TASK on r2SCAN+rVV10 geometries predicts that a short-circuited metal-ferroelectric-metal capacitor of P4mm PbZr0.5Ti0.5O3(001) with SrO-terminated SrRuO3(001) as the metal (17 cation planes thick, ending in (Zr,Ti)O2, ordered alloy, cubic perovskite SrRuO3 strained to fit the film, abrupt single-domain model) (remark: not checked against measurements; sensitive to spin; a band edge is near the Fermi level in r2SCAN+rVV10, so carriers may spill into the film) has an electric field in the film perpendicular to the interfaces (positive in the polarisation direction) of -6.9 MV/cm.

r2SCAN predicts that the Σ57 (445)[1-10] symmetric tilt grain boundary in fcc Ir has a distance from the center of the largest interstitial hole to the nearest nucleus of 2.22 Å.

r2SCAN predicts that an In atom (bonded to 6 O; 3.19 Å from the defect) at an O vacancy holding one H (charge -1; as H on metal; the missing O was bonded to 1 In and 2 Ga; nearest metals Ga at 1.7 Å, Ga at 1.9 Å, In at 2.0 Å, In at 3.2 Å and Ga at 3.2 Å) in a-InGaO (In:Ga = 3:1) (remark: such values missed their lab check, which had only other elements; a learned potential made the glass; it may ionize in a larger cell; metals trap two of the electrons, and in HSE06 such forms are almost never as stable as charge +1) has a ¹¹⁵In NMR quadrupolar coupling parameter C_Q of -281 MHz and an EFG asymmetry parameter η of 0.25.

optB88-vdW//r2SCAN+rVV10 predicts that the reaction C4H9S* + H2O → BuSH + OH* at a full inhibitor layer of butanethiol (bound by BuSH → C4H9S* + ½ H2; 5.6 per nm²) on clean TiN(100) surface (1.78 nm² surface unit cell) (remark: r2SCAN+rVV10 missed its lab check on layers' densities and losses) has an ETS − E(separated reactants) of -0.53 eV, an energy of the adsorbed products relative to the separated reactants of -0.69 eV, a reaction energy from the separated reactants to the separated products of 0.30 eV, a ΔE, separated reactants → separated products, annealed surface of 0.12 eV and an energy cost of desorbing the volatile by-product of 0.99 eV.

rev-vdW-DF2 predicts that the reaction AlCl2* → AlCl* + Cl* on W(110) has a dTS(Al-Cl), breaking bond of 2.55 Å, a magnitude of the imaginary vibrational wavenumber at the saddle point, slab kept rigid of 69 cm-1, a transition-state net Bader charge of the adsorbate of 0.08 e and a zero-point energy correction to the forward activation energy of -0.01 eV.

rev-vdW-DF2 gives CH3OH adsorbed on Ru(0001) precovered with 1.9 (EtCp) per nm² (1.59 nm² cell) (remark: this method missed its lab check on clean surfaces; the clean surface's cell may differ in width; it binds differently on the clean surface) an adsorption energy penalty vs. the clean surface (positive = weaker binding) of 0.21 eV.

r2SCAN molecular dynamics predicts that one impact of a neutral 6.8 eV Xe atom on bare Pt(111) (incident at 45° from the normal, on a line that passes 1.09 Å from Pt at the top and 1.00 Å from Pt at the top, slab at 0 K, depths below the host's highest atom, negative above it) (remark: one trajectory, not a mean) has a distance from the projectile to the nearest atom at 118.5 fs of 2.14 Å, a distance from the projectile to the nearest atom at 142 fs of 2.47 Å, a distance from the projectile to the nearest atom at 200 fs of 3.30 Å, a distance from the projectile to the nearest atom at 227.9 fs of 3.50 Å, a distance from the projectile to the nearest atom at 255.7 fs of 3.78 Å and a distance from the projectile to the nearest atom at 311.6 fs of 4.56 Å.

r2SCAN-D4//ωB97X-D3(BJ) predicts that the gas-phase ion-pair formation e⁻ + CF3CH2CHF2 → CHF2CH2CF2⁺ + F⁻ + e⁻ (parent molecule: 1,1,1,3,3-pentafluoropropane) (remark: not checked against measurements) has a thermochemical threshold Eth(0 K) of 9.95 eV.